Calculated properties

AlInTe4Zn (space group I-4) / HSE06 hybrid DFT / calculated smallest direct gap 1.925 eV / hole mass (harmonic mean over directions) 0.297 m_e